Calculated properties

formula & system & theory & remark & result \\
\hline
amorphous InGaZnO4 (cooled at 3 K/ps) & In atom (bonded to 6 O; 3.43 Å from the defect) at an O vacancy holding two H (charge 0; as two H on metals; the missing O was bonded to 3 Ga; nearest metals Ga at 1.6 Å, Ga at 2.1 Å, Ga at 2.8 Å, Ga at 2.9 Å and Zn at 3.3 Å) & HSE06 on r2SCAN geometries & such values missed their lab check, which had only other elements; a learned potential made the glass; includes a lasting rearrangement of the glass & QCC C_Q for In-115 -167 MHz \\
thermal ALD of Mo on Mo(110) from MoO2F2, then HI, then H2 & doses: 10 Pa for 2 s then 100 Pa for 10 s then 100 Pa for 10 s, with 5 s purges & a mean-field microkinetic model on RPBE//rev-vdW-DF2 (worse than guessing on published processes) & this model missed its lab check; saturation is unsure, as dense layers rebuild the surface; etching; that may be false, as this functional puts deposition too far uphill; etching may be this functional's error & net growth per cycle (GPC) of Mo at 300 °C -0.17 atoms/nm²; net growth per cycle (GPC) of Mo at 400 °C -1.0 atoms/nm² \\
surface reaction CCC_ads → C2_ads + C_ads at the Al/Co-terminated (110) surface of CoAl & - & RPBE//rev-vdW-DF2 & not checked against measurements; the program warned about an electronic state & reaction energy for separately adsorbed reactants and products 0.23 eV \\
reaction ScCp2Cl(g) + 4 Al(C2H5)3(g) → Al3Sc(s) + AlCl(g) + 2 CpH(g) + 12 C2H4(g) + 5 H2(g) & - & optB88-vdW//rev-vdW-DF2 & this method missed its lab check, putting depositions too far uphill & ΔE_elec of reaction 13.72 eV; Gibbs reaction energy at 200 °C, all gases at 1 bar each 2.75 eV; Gibbs reaction energy at 300 °C, all gases at 1 bar each 0.80 eV; Gibbs reaction energy at 400 °C, all gases at 1 bar each -1.12 eV \\